Simulation summary

CoNi$_4$Si$_{10}$ (Immm), +1% uniaxial strain along [001] by PW91 → average volume per atom 13.5 Å³ per atom
Br$_4$Cs$_6$O (R$\bar{3}$c) by LAK → calculated direct gap E$_g$,dir 2.185 eV
ordered Hf$_{0.25}$Zr$_{0.75}$O$_2$ (Amm2), at 10 GPa by WC → electron effective mass m* 0.77 m₀
Ta2W2CN (P2/m), +1.5% uniaxial strain along [100], other dimensions held by MACE-MPA-0 (machine-learned potential) → total energy per atom referenced to zero strain 4.297 meV/atom, uniaxial stress σ (positive in tension) 6.987 GPa
SSeW (R3m), +1.5% biaxial strain in the (0001) plane by SevenNet-l3i5+D3(BJ) (machine-learned potential) → total energy per atom referenced to zero strain 6.046 meV/atom, average in-plane stress (tensile positive) 3.488 GPa
CoIrMoNi (Pmmm), +3% shear strain between [100] and [001] by PBEsol → N(E) within ~0.2 eV of E$_F$ 1.097 states/eV per atom, average Fermi velocity 2.420 10⁵ m/s, total energy per atom referenced to zero strain 5.152 meV/atom, shear component of the stress tensor 4.328 GPa
ordered Sn$_{0.5}$Ge$_{2.5}$N$_4$ (F$\bar{4}$3m) by WC → calculated direct gap E$_g$,dir 1.347 eV
hcp Cd (P6$_3$/mmc) by r²SCAN → N(E) within ~0.2 eV of E$_F$ 0.205 states/eV per atom, average Fermi velocity 15.00 10⁵ m/s
LiMg$_2$Mn$_3$O$_8$ (R3m), at 5 GPa by PBEsol → magnetic moment per atom 0.57 μ_B/atom
As$_2$LaNi$_2$ (P4/nmm) by WC → calculated VBM–CBM gap 0.00 eV
LaSSbZn (P4/nmm), -4.5% biaxial strain in the (100) plane by r²SCAN → calculated VBM–CBM gap 0.00 eV
WTiS4 (Imma) by AM05 (remark: doubtful: the average over energy may be far from the value at the Fermi level itself, and can even change the other way) → N(E) within ~0.4 eV of E$_F$ 0.500 states/eV per atom